Relaxed structures from a DFT study of Cr on Ti's site at the top of the slip by 1/3[-12-10] on (10-10) in Ti (P63/mmc)

They can include metastable forms and reference structures, such as a clean host or a free molecule. Learned potentials proposed many of the starting structures, and made any amorphous part.

A guest at one site (CrTi143, net moment 2.7 μB), relaxed in r2SCAN with the slip held:
144
Lattice="5.8718 -9.2776 0 5.8718 9.2776 0 0.4404 0 23.0666" pbc="T T T"
Ti 5.881 -5.799 0.743
Ti 5.863 3.479 0.742
Ti 5.872 -1.16 0.785
Ti 8.808 -1.187 0.77
Ti 2.936 -1.132 0.77
Cr 2.936 3.479 0.783
Ti 8.808 3.479 0.77
Ti 5.872 8.118 0.785
Ti 4.406 -3.482 1.638
Ti 7.355 -3.492 1.635
Ti 1.483 1.173 1.635
Ti 4.389 1.173 1.636
Ti 7.338 1.163 1.639
Ti 10.278 1.163 1.638
Ti 4.389 5.785 1.636
Ti 7.338 5.795 1.639
Ti 4.417 -5.799 3.302
Ti 7.371 -5.799 3.32
Ti 1.469 -1.16 3.311
Ti 4.403 -1.16 3.311
Ti 7.341 -1.16 3.311
Ti 10.274 -1.159 3.311
Ti 4.373 3.479 3.322
Ti 7.326 3.479 3.302
Ti 5.875 -8.115 4.197
Ti 2.936 -3.486 4.196
Ti 5.875 -3.482 4.197
Ti 8.808 -3.463 4.229
Ti 2.936 1.144 4.229
Ti 5.869 1.162 4.197
Ti 8.808 1.167 4.196
Ti 5.869 5.796 4.197
Ti 5.878 -5.799 5.836
Ti 2.936 -1.165 5.846
Ti 5.872 -1.16 5.835
Ti 8.808 -1.155 5.846
Ti 2.935 3.479 5.845
Ti 5.866 3.479 5.836
Ti 8.808 3.479 5.834
Ti 5.872 8.118 5.835
Ti 4.404 -3.481 6.766
Ti 7.337 -3.477 6.781
Ti 1.465 1.158 6.781
Ti 4.406 1.158 6.781
Ti 7.34 1.161 6.766
Ti 10.276 1.162 6.766
Ti 4.406 5.8 6.781
Ti 7.34 5.797 6.766
Ti 4.405 -5.799 8.335
Ti 7.339 -5.799 8.342
Ti 1.466 -1.165 8.34
Ti 4.406 -1.164 8.34
Ti 7.338 -1.155 8.34
Ti 10.278 -1.155 8.34
Ti 4.404 3.479 8.342
Ti 7.34 3.479 8.334
Ti 5.871 -8.118 9.384
Ti 2.936 -3.482 9.383
Ti 5.871 -3.479 9.384
Ti 8.807 -3.476 9.384
Ti 2.935 1.157 9.384
Ti 5.874 1.162 9.386
Ti 8.808 1.162 9.383
Ti 5.874 5.796 9.386
Ti 4.844 -5.799 11.004
Ti 7.783 -5.799 11.01
Ti 1.908 -1.161 11.007
Ti 4.844 -1.161 11.007
Ti 7.78 -1.158 11.007
Ti 10.716 -1.158 11.007
Ti 4.844 3.479 11.01
Ti 7.778 3.479 11.003
Ti 3.376 -3.48 12.05
Ti 9.248 1.161 12.05
Ti 6.313 -8.118 12.051
Ti 6.313 -3.479 12.051
Ti 9.249 -3.479 12.05
Ti 3.377 1.16 12.05
Ti 6.311 1.16 12.052
Ti 6.311 5.799 12.052
Ti 6.312 -5.799 13.62
Ti 3.376 -1.159 13.619
Ti 6.312 -1.16 13.62
Ti 9.248 -1.16 13.619
Ti 3.377 3.479 13.623
Ti 6.313 3.479 13.62
Ti 9.248 3.479 13.62
Ti 6.312 8.118 13.62
Ti 4.845 -3.479 14.549
Ti 7.78 1.159 14.549
Ti 10.717 1.159 14.549
Ti 7.78 5.799 14.549
Ti 7.78 -3.48 14.551
Ti 1.908 1.161 14.551
Ti 4.844 1.161 14.552
Ti 4.844 5.797 14.552
Ti 4.847 -5.799 16.188
Ti 7.779 -5.799 16.193
Ti 1.91 -1.159 16.188
Ti 4.843 -1.16 16.188
Ti 7.782 -1.16 16.188
Ti 10.714 -1.16 16.188
Ti 4.846 3.479 16.193
Ti 7.777 3.479 16.189
Ti 6.313 -8.12 17.078
Ti 3.376 -3.48 17.073
Ti 6.313 -3.477 17.078
Ti 9.248 -3.486 17.079
Ti 3.376 1.166 17.079
Ti 6.311 1.157 17.078
Ti 9.248 1.161 17.073
Ti 6.311 5.801 17.078
Ti 3.376 -1.155 18.74
Ti 9.248 -1.164 18.74
Ti 9.248 3.479 18.749
Ti 6.311 -5.799 18.752
Ti 6.312 -1.16 18.76
Ti 3.376 3.479 18.771
Ti 6.313 3.479 18.752
Ti 6.312 8.118 18.76
Ti 4.839 -3.477 19.613
Ti 7.782 -3.484 19.621
Ti 1.911 1.165 19.621
Ti 4.842 1.165 19.621
Ti 7.785 1.157 19.613
Ti 10.711 1.157 19.613
Ti 4.842 5.793 19.621
Ti 7.785 5.801 19.613
Ti 4.843 -5.799 21.297
Ti 7.756 -5.799 21.324
Ti 1.921 -1.15 21.298
Ti 4.831 -1.15 21.298
Ti 7.793 -1.169 21.298
Ti 10.703 -1.169 21.298
Ti 4.869 3.479 21.324
Ti 7.781 3.479 21.297
Ti 6.292 -8.136 22.145
Ti 6.292 -3.461 22.145
Ti 6.332 1.142 22.145
Ti 6.332 5.816 22.145
Ti 3.376 -3.479 22.155
Ti 9.248 -3.502 22.179
Ti 3.376 1.183 22.179
Ti 9.248 1.16 22.155

A guest at one site (CrTi143, net moment 0.4 μB), relaxed in r2SCAN with the slip held:
144
Lattice="5.8718 -9.2776 0 5.8718 9.2776 0 0.4404 0 23.0666" pbc="T T T"
Ti 5.873 -5.799 0.772
Ti 2.935 -1.16 0.771
Ti 5.872 -1.159 0.773
Ti 8.807 -1.16 0.773
Ti 2.935 3.48 0.771
Ti 5.872 3.479 0.773
Ti 8.807 3.479 0.773
Ti 5.873 8.119 0.772
Ti 4.405 -3.482 1.641
Ti 7.34 -3.476 1.643
Ti 1.468 1.16 1.64
Ti 4.404 1.16 1.636
Ti 7.341 1.16 1.648
Ti 10.272 1.16 1.642
Ti 4.405 5.801 1.641
Ti 7.34 5.795 1.643
Ti 4.404 -5.803 3.315
Ti 7.339 -5.795 3.309
Ti 1.467 -1.163 3.309
Ti 4.404 -1.161 3.304
Ti 7.34 -1.157 3.323
Ti 10.276 -1.156 3.315
Ti 4.404 3.48 3.304
Ti 7.34 3.477 3.323
Ti 5.876 -8.118 4.196
Ti 2.943 -3.49 4.201
Ti 5.87 -3.477 4.205
Ti 8.814 -3.468 4.201
Ti 2.935 1.16 4.19
Ti 5.86 1.16 4.204
Ti 8.806 1.16 4.223
Ti 5.87 5.796 4.205
Ti 5.865 -5.802 5.835
Ti 2.938 -1.173 5.817
Ti 5.872 -1.158 5.845
Ti 2.938 3.492 5.817
Ti 5.872 3.477 5.845
Ti 5.865 8.121 5.835
Ti 8.812 -1.16 5.866
Ti 8.812 3.479 5.866
Ti 1.487 1.16 6.749
Ti 4.421 -3.462 6.792
Ti 7.336 -3.487 6.764
Ti 4.375 1.16 6.775
Ti 7.311 1.16 6.78
Ti 10.289 1.16 6.782
Ti 4.421 5.781 6.792
Ti 7.336 5.806 6.764
Ti 7.362 -5.819 8.321
Ti 7.317 -1.154 8.319
Ti 1.49 -1.139 8.321
Ti 7.317 3.473 8.319
Ti 4.438 -5.797 8.351
Ti 10.309 -1.161 8.351
Ti 4.371 -1.116 8.392
Ti 4.371 3.435 8.392
Ti 2.93 -3.49 9.33
Ti 8.802 -3.468 9.33
Ti 8.806 1.16 9.343
Ti 5.873 -8.118 9.413
Ti 5.898 -3.466 9.425
Cr 2.881 1.16 9.416
Ti 5.898 5.785 9.425
Ti 5.886 1.16 9.514
Ti 4.844 -5.802 11.03
Ti 7.775 -5.799 10.981
Ti 1.903 -1.16 10.981
Ti 7.754 -1.169 10.966
Ti 10.716 -1.156 11.03
Ti 7.754 3.488 10.966
Ti 4.876 -1.159 11.081
Ti 4.876 3.479 11.081
Ti 6.309 -8.118 12.046
Ti 3.362 -3.481 12.021
Ti 9.234 -3.477 12.021
Ti 3.395 1.16 11.972
Ti 9.232 1.16 12.023
Ti 6.311 -3.484 12.081
Ti 6.342 1.16 12.122
Ti 6.311 5.803 12.081
Ti 6.314 -5.802 13.623
Ti 3.372 -1.155 13.605
Ti 9.237 -1.162 13.601
Ti 3.372 3.475 13.605
Ti 9.237 3.481 13.601
Ti 6.314 8.122 13.623
Ti 6.327 -1.168 13.652
Ti 6.327 3.488 13.652
Ti 4.836 -3.479 14.542
Ti 1.921 1.16 14.516
Ti 4.838 1.16 14.535
Ti 10.715 1.16 14.531
Ti 4.836 5.798 14.542
Ti 7.783 -3.486 14.552
Ti 7.787 1.16 14.57
Ti 7.783 5.805 14.552
Ti 4.838 -5.799 16.177
Ti 7.783 -5.806 16.182
Ti 1.911 -1.153 16.182
Ti 4.841 -1.158 16.184
Ti 7.787 -1.165 16.197
Ti 10.71 -1.159 16.177
Ti 4.841 3.478 16.184
Ti 7.787 3.485 16.197
Ti 6.31 -8.118 17.06
Ti 3.377 -3.476 17.077
Ti 6.309 -3.481 17.067
Ti 9.249 -3.482 17.077
Ti 3.378 1.16 17.069
Ti 6.312 1.16 17.07
Ti 9.253 1.16 17.08
Ti 6.309 5.8 17.067
Ti 6.311 -5.8 18.741
Ti 3.376 -1.158 18.747
Ti 6.311 -1.161 18.746
Ti 9.251 -1.161 18.749
Ti 3.376 3.477 18.747
Ti 6.311 3.48 18.746
Ti 9.251 3.48 18.749
Ti 6.311 8.12 18.741
Ti 4.845 -3.478 19.616
Ti 7.779 -3.479 19.612
Ti 1.907 1.16 19.61
Ti 4.845 1.16 19.613
Ti 7.78 1.16 19.614
Ti 10.717 1.16 19.615
Ti 4.845 5.798 19.616
Ti 7.779 5.799 19.612
Ti 4.845 -5.798 21.297
Ti 7.779 -5.799 21.294
Ti 1.907 -1.159 21.294
Ti 4.845 -1.159 21.297
Ti 7.78 -1.161 21.296
Ti 10.717 -1.16 21.297
Ti 4.845 3.478 21.297
Ti 7.78 3.48 21.296
Ti 6.312 -8.118 22.157
Ti 3.376 -3.479 22.156
Ti 6.313 -3.479 22.158
Ti 9.248 -3.479 22.156
Ti 3.375 1.16 22.154
Ti 6.314 1.16 22.158
Ti 9.247 1.16 22.158
Ti 6.313 5.798 22.158

A guest at one site (CrTi143, net moment 0.8 μB), relaxed in r2SCAN with the slip held:
144
Lattice="5.8718 -9.2776 0 5.8718 9.2776 0 0.4404 0 23.0666" pbc="T T T"
Ti 5.869 -5.799 0.78
Ti 2.934 -1.156 0.773
Ti 5.875 -1.161 0.781
Ti 8.806 -1.163 0.773
Ti 2.938 3.479 0.785
Ti 5.868 3.479 0.782
Ti 8.81 3.479 0.774
Ti 5.875 8.119 0.781
Ti 4.4 -3.472 1.644
Ti 4.403 1.161 1.65
Ti 7.342 1.161 1.644
Ti 10.272 1.152 1.644
Ti 4.403 5.797 1.65
Ti 7.342 5.797 1.644
Ti 7.343 -3.487 1.651
Ti 1.471 1.167 1.651
Ti 4.402 -5.799 3.304
Ti 7.338 -5.799 3.344
Ti 1.475 -1.159 3.312
Ti 4.399 -1.151 3.327
Ti 7.347 -1.16 3.312
Ti 10.271 -1.169 3.327
Ti 4.401 3.479 3.33
Ti 7.34 3.479 3.321
Ti 5.867 -8.124 4.193
Ti 2.94 -3.476 4.209
Ti 5.867 -3.473 4.193
Ti 8.803 -3.495 4.22
Ti 2.932 1.176 4.22
Ti 5.877 1.162 4.204
Ti 8.812 1.157 4.209
Ti 5.877 5.796 4.204
Ti 5.833 -5.799 5.808
Ti 5.888 -1.171 5.838
Ti 8.801 -1.175 5.847
Ti 2.929 -1.144 5.847
Ti 8.805 3.479 5.842
Ti 5.888 8.13 5.838
Ti 2.957 3.479 5.928
Ti 5.873 3.479 5.859
Ti 4.391 -3.459 6.77
Ti 7.321 -3.521 6.782
Ti 4.439 1.146 6.767
Ti 10.263 1.139 6.77
Ti 1.449 1.202 6.782
Ti 7.337 1.154 6.763
Ti 4.439 5.813 6.767
Ti 7.337 5.804 6.763
Ti 4.461 -5.799 8.309
Ti 1.477 -1.159 8.303
Ti 7.349 -1.16 8.303
Ti 7.363 3.479 8.313
Cr 7.208 -5.799 8.366
Ti 10.297 -1.175 8.377
Ti 4.426 -1.145 8.377
Ti 4.393 3.479 8.386
Ti 8.764 -3.524 9.289
Ti 2.892 1.204 9.289
Ti 5.868 -8.128 9.418
Ti 2.953 -3.484 9.36
Ti 5.868 -3.469 9.418
Ti 8.825 1.164 9.36
Ti 5.903 1.184 9.451
Ti 5.903 5.774 9.451
Ti 7.781 -5.799 10.932
Ti 4.823 -5.799 10.987
Ti 7.757 -1.192 10.955
Ti 1.885 -1.127 10.955
Ti 7.765 3.479 10.965
Ti 4.863 -1.162 11.052
Ti 10.735 -1.157 11.052
Ti 4.889 3.479 11.1
Ti 3.357 -3.475 12.039
Ti 9.253 -3.49 11.984
Ti 3.381 1.17 11.984
Ti 9.229 1.156 12.039
Ti 6.305 -8.101 12.066
Ti 6.305 -3.496 12.066
Ti 6.334 1.152 12.092
Ti 6.334 5.807 12.092
Ti 6.307 -5.799 13.621
Ti 6.321 -1.165 13.629
Ti 9.238 -1.173 13.595
Ti 3.366 -1.147 13.595
Ti 3.362 3.479 13.601
Ti 6.337 3.479 13.649
Ti 9.246 3.479 13.596
Ti 6.321 8.123 13.629
Ti 4.837 -3.472 14.543
Ti 7.785 -3.484 14.535
Ti 1.913 1.165 14.535
Ti 4.838 1.167 14.533
Ti 10.709 1.153 14.543
Ti 4.838 5.792 14.533
Ti 7.789 1.157 14.565
Ti 7.789 5.801 14.565
Ti 4.837 -5.799 16.176
Ti 7.782 -5.799 16.181
Ti 1.913 -1.152 16.186
Ti 4.839 -1.156 16.178
Ti 7.785 -1.167 16.186
Ti 10.711 -1.163 16.178
Ti 4.842 3.479 16.183
Ti 7.789 3.479 16.198
Ti 6.31 -8.118 17.067
Ti 3.379 -3.476 17.084
Ti 6.31 -3.479 17.067
Ti 9.249 -3.482 17.073
Ti 3.377 1.163 17.073
Ti 6.311 1.159 17.069
Ti 9.251 1.157 17.084
Ti 6.311 5.799 17.069
Ti 6.31 -5.799 18.743
Ti 3.377 -1.156 18.748
Ti 6.312 -1.16 18.744
Ti 9.248 -1.164 18.748
Ti 3.376 3.479 18.749
Ti 6.311 3.479 18.747
Ti 6.312 8.119 18.744
Ti 9.252 3.479 18.752
Ti 4.846 -3.477 19.619
Ti 7.779 -3.481 19.616
Ti 1.907 1.161 19.616
Ti 4.845 1.16 19.617
Ti 7.779 1.16 19.617
Ti 10.717 1.157 19.619
Ti 4.845 5.798 19.617
Ti 7.779 5.798 19.617
Ti 4.847 -5.799 21.298
Ti 7.778 -5.799 21.302
Ti 1.908 -1.159 21.297
Ti 4.845 -1.158 21.301
Ti 7.78 -1.16 21.297
Ti 10.717 -1.161 21.301
Ti 4.845 3.479 21.3
Ti 7.778 3.479 21.301
Ti 6.313 -8.119 22.164
Ti 3.376 -3.478 22.159
Ti 6.313 -3.478 22.164
Ti 9.248 -3.482 22.161
Ti 3.376 1.163 22.161
Ti 6.311 1.16 22.163
Ti 9.248 1.159 22.159
Ti 6.311 5.799 22.163

A guest at one site (CrTi143, net moment 2.3 μB), relaxed in r2SCAN with the slip held:
144
Lattice="5.8718 -9.2776 0 5.8718 9.2776 0 0.4404 0 23.0666" pbc="T T T"
Ti 5.871 -5.798 0.772
Ti 2.937 -1.16 0.768
Ti 5.872 -1.159 0.782
Ti 8.807 -1.159 0.777
Ti 2.937 3.48 0.768
Ti 5.872 3.478 0.782
Ti 8.807 3.479 0.777
Ti 5.871 8.118 0.772
Ti 4.402 -3.478 1.647
Ti 7.342 -3.473 1.641
Ti 1.471 1.16 1.644
Ti 4.399 1.16 1.645
Ti 10.275 1.16 1.643
Ti 4.402 5.797 1.647
Ti 7.342 5.792 1.641
Ti 7.342 1.16 1.651
Ti 4.404 -5.799 3.314
Ti 7.341 -5.78 3.303
Ti 1.47 -1.178 3.303
Ti 4.398 -1.154 3.318
Ti 7.344 -1.151 3.33
Ti 10.275 -1.159 3.314
Ti 4.398 3.473 3.318
Ti 7.344 3.471 3.33
Ti 5.894 -8.118 4.178
Ti 2.943 -3.478 4.214
Ti 5.867 -3.473 4.198
Ti 8.815 -3.48 4.214
Ti 2.906 1.16 4.201
Ti 5.854 1.16 4.212
Ti 8.829 1.16 4.223
Ti 5.867 5.793 4.198
Ti 5.879 -5.805 5.831
Ti 5.863 -1.151 5.844
Ti 5.863 3.47 5.844
Ti 5.879 8.124 5.831
Ti 8.816 -1.154 5.855
Ti 2.929 -1.145 5.865
Ti 2.929 3.465 5.865
Ti 8.816 3.473 5.855
Ti 7.327 -3.507 6.745
Cr 1.444 1.16 6.741
Ti 7.327 5.826 6.745
Ti 4.418 -3.476 6.772
Ti 4.41 1.16 6.82
Ti 7.331 1.16 6.761
Ti 10.3 1.16 6.818
Ti 4.418 5.795 6.772
Ti 7.324 -5.83 8.276
Ti 7.332 -1.161 8.3
Ti 1.452 -1.129 8.276
Ti 7.332 3.481 8.3
Ti 4.403 -5.782 8.387
Ti 4.428 -1.168 8.408
Ti 10.274 -1.176 8.387
Ti 4.428 3.487 8.408
Ti 2.909 -3.466 9.309
Ti 8.781 -3.492 9.309
Ti 2.905 1.16 9.285
Ti 8.802 1.16 9.325
Ti 5.874 -8.118 9.441
Ti 5.906 -3.489 9.449
Ti 5.906 5.808 9.449
Ti 5.891 1.16 9.451
Ti 7.755 -5.818 10.913
Ti 7.754 -1.17 10.937
Ti 1.883 -1.14 10.913
Ti 7.754 3.489 10.937
Ti 4.863 -5.802 11.074
Ti 4.877 -1.161 11.091
Ti 10.735 -1.156 11.074
Ti 4.877 3.481 11.091
Ti 3.357 -3.475 12
Ti 9.229 -3.484 12
Ti 3.369 1.16 11.999
Ti 9.226 1.16 12.015
Ti 6.326 -8.118 12.081
Ti 6.327 -3.487 12.093
Ti 6.336 1.16 12.096
Ti 6.327 5.806 12.093
Ti 6.327 -5.801 13.639
Ti 3.36 -1.158 13.603
Ti 6.33 -1.16 13.642
Ti 9.232 -1.163 13.603
Ti 3.36 3.477 13.603
Ti 6.33 3.48 13.642
Ti 9.232 3.483 13.603
Ti 6.327 8.121 13.639
Ti 4.839 -3.478 14.532
Ti 4.839 1.16 14.534
Ti 10.709 1.16 14.535
Ti 4.839 5.798 14.532
Ti 7.784 -3.48 14.558
Ti 1.917 1.16 14.552
Ti 7.786 1.16 14.563
Ti 7.784 5.8 14.558
Ti 4.838 -5.798 16.178
Ti 7.786 -5.8 16.194
Ti 1.914 -1.158 16.194
Ti 4.839 -1.16 16.178
Ti 7.786 -1.161 16.196
Ti 10.71 -1.16 16.178
Ti 4.839 3.479 16.178
Ti 7.786 3.48 16.196
Ti 6.309 -8.118 17.066
Ti 3.38 -3.479 17.079
Ti 6.309 -3.479 17.068
Ti 9.252 -3.479 17.079
Ti 3.38 1.16 17.079
Ti 6.309 1.16 17.068
Ti 9.251 1.16 17.082
Ti 6.309 5.799 17.068
Ti 6.31 -5.799 18.744
Ti 3.379 -1.16 18.75
Ti 6.31 -1.16 18.746
Ti 3.379 3.479 18.75
Ti 6.31 3.479 18.746
Ti 6.31 8.119 18.744
Ti 9.25 -1.161 18.751
Ti 9.25 3.48 18.751
Ti 4.846 -3.479 19.618
Ti 7.779 -3.478 19.614
Ti 1.908 1.16 19.613
Ti 4.845 1.16 19.618
Ti 7.779 1.16 19.615
Ti 10.716 1.16 19.618
Ti 4.846 5.798 19.618
Ti 7.779 5.798 19.614
Ti 4.846 -5.799 21.3
Ti 7.779 -5.797 21.296
Ti 1.907 -1.162 21.296
Ti 4.844 -1.159 21.3
Ti 7.779 -1.159 21.298
Ti 10.718 -1.159 21.3
Ti 4.844 3.478 21.3
Ti 7.779 3.478 21.298
Ti 6.314 -8.118 22.16
Ti 3.377 -3.481 22.157
Ti 6.312 -3.476 22.162
Ti 9.249 -3.477 22.157
Ti 3.374 1.16 22.158
Ti 6.312 1.16 22.165
Ti 9.248 1.16 22.161
Ti 6.312 5.796 22.162

A guest at one site (CrTi143, net moment 2.7 μB), relaxed in r2SCAN with the slip held:
144
Lattice="5.8718 -9.2776 0 5.8718 9.2776 0 0.4404 0 23.0666" pbc="T T T"
Ti 5.903 -5.799 0.783
Ti 2.934 -1.16 0.768
Ti 5.874 -1.16 0.768
Ti 8.806 -1.16 0.768
Ti 2.904 3.479 0.782
Ti 5.857 3.479 0.759
Ti 8.822 3.479 0.759
Ti 5.874 8.118 0.768
Ti 4.406 -3.482 1.635
Ti 4.401 1.162 1.635
Ti 7.34 1.168 1.635
Ti 10.278 1.163 1.635
Ti 4.401 5.796 1.635
Ti 7.34 5.79 1.635
Ti 7.34 -3.462 1.667
Ti 1.468 1.143 1.667
Ti 4.408 -5.799 3.311
Ti 7.339 -5.799 3.318
Ti 1.468 -1.166 3.319
Ti 4.404 -1.16 3.308
Ti 7.34 -1.153 3.319
Ti 10.276 -1.16 3.308
Ti 4.4 3.479 3.31
Ti 7.34 3.479 3.309
Ti 5.871 -8.119 4.211
Ti 2.937 -3.481 4.2
Ti 5.871 -3.478 4.211
Ti 8.809 -3.478 4.211
Ti 2.937 1.159 4.211
Ti 5.871 1.161 4.2
Ti 8.809 1.161 4.2
Ti 5.871 5.797 4.2
Ti 5.872 -5.799 5.844
Ti 2.938 -1.163 5.842
Ti 5.87 -1.156 5.842
Ti 8.81 -1.156 5.842
Ti 2.935 3.479 5.843
Ti 5.871 3.479 5.837
Ti 8.808 3.479 5.838
Ti 5.87 8.115 5.842
Ti 4.405 -3.48 6.774
Ti 7.34 -3.477 6.774
Ti 1.468 1.158 6.774
Ti 4.403 1.16 6.774
Ti 7.34 1.161 6.771
Ti 10.276 1.161 6.774
Ti 4.403 5.798 6.774
Ti 7.34 5.797 6.771
Ti 4.402 -5.799 8.343
Ti 7.34 -5.799 8.344
Ti 1.468 -1.16 8.342
Ti 4.404 -1.16 8.342
Ti 7.34 -1.159 8.342
Ti 10.276 -1.159 8.342
Ti 4.405 3.479 8.34
Ti 7.338 3.479 8.34
Ti 5.872 -8.117 9.387
Ti 2.935 -3.478 9.384
Ti 5.872 -3.48 9.387
Ti 8.809 -3.48 9.388
Ti 2.937 1.161 9.388
Ti 5.872 1.159 9.385
Ti 8.807 1.159 9.384
Ti 5.872 5.8 9.385
Ti 4.846 -5.799 11.011
Ti 7.781 -5.799 11.013
Ti 1.908 -1.16 11.009
Ti 4.844 -1.16 11.009
Ti 7.78 -1.159 11.009
Ti 10.716 -1.16 11.009
Ti 4.842 3.479 11.007
Ti 7.781 3.479 11.009
Ti 3.377 -3.479 12.049
Ti 6.311 1.159 12.049
Ti 9.249 1.16 12.049
Ti 6.311 5.799 12.049
Ti 6.313 -8.117 12.053
Ti 6.313 -3.48 12.053
Ti 9.248 -3.48 12.054
Ti 3.376 1.16 12.054
Ti 6.311 -5.799 13.627
Ti 3.375 -1.16 13.621
Ti 6.313 -1.16 13.621
Ti 9.247 -1.16 13.621
Ti 3.378 3.479 13.626
Ti 6.31 3.479 13.62
Ti 9.25 3.479 13.621
Ti 6.313 8.119 13.621
Ti 7.78 1.16 14.545
Ti 7.78 5.798 14.545
Ti 4.845 -3.477 14.551
Ti 7.78 -3.486 14.553
Ti 1.909 1.167 14.553
Ti 4.844 1.157 14.551
Ti 10.716 1.157 14.551
Ti 4.844 5.801 14.551
Ti 4.843 -5.799 16.19
Ti 7.78 -5.799 16.212
Ti 1.908 -1.156 16.178
Ti 4.844 -1.16 16.199
Ti 7.78 -1.163 16.178
Ti 10.716 -1.16 16.199
Ti 4.845 3.479 16.19
Ti 7.78 3.479 16.187
Ti 6.314 -8.113 17.078
Ti 3.371 -3.477 17.07
Ti 6.314 -3.484 17.078
Ti 9.246 -3.484 17.079
Ti 3.374 1.164 17.079
Ti 6.317 1.157 17.07
Ti 9.243 1.157 17.07
Ti 6.317 5.801 17.07
Ti 6.326 -1.17 18.747
Ti 9.235 -1.17 18.747
Ti 3.363 -1.15 18.747
Ti 6.313 3.479 18.746
Ti 9.247 3.479 18.745
Ti 6.326 8.128 18.747
Ti 6.286 -5.799 18.773
Ti 3.403 3.479 18.772
Ti 4.823 -3.46 19.602
Ti 7.78 -3.506 19.636
Ti 4.865 1.141 19.602
Ti 10.695 1.141 19.602
Ti 1.909 1.187 19.636
Ti 7.78 1.159 19.611
Ti 4.865 5.818 19.602
Ti 7.78 5.8 19.611
Ti 4.853 -5.799 21.264
Cr 7.78 -5.799 21.306
Ti 4.844 -1.16 21.31
Ti 7.78 -1.187 21.294
Ti 10.716 -1.16 21.31
Ti 1.909 -1.132 21.294
Ti 4.835 3.479 21.264
Ti 7.78 3.479 21.293
Ti 9.234 -3.494 22.15
Ti 3.362 1.174 22.15
Ti 6.326 -8.103 22.15
Ti 3.378 -3.482 22.153
Ti 6.326 -3.494 22.15
Ti 6.311 1.163 22.153
Ti 9.25 1.163 22.153
Ti 6.311 5.796 22.153
